Calculated properties

rev-vdW-DF2 gives the surface reaction RuO2_ads → RuO_ads + O_ads on Ru(0001) with 15.7 × 10¹⁴ cm⁻² of preadsorbed Si (1.02 nm² of surface per periodic cell) (remark: this method puts whole depositions too far uphill; the layer is metastable) a ΔE of reaction with adsorbates at infinite separation of -0.38 eV. LAK on r2SCAN geometries gives a Zn atom (bonded to 4 O at 1.89 to 2.08 Å) (the higher in coupling of 2 such) in amorphous In-Zn oxide (In:Zn = 1:1) (defect-free, quenched sample 2) (remark: such values missed their lab check; a learned potential made the glass) a ⁶⁷Zn NQCC (C_Q) of 34.3 MHz.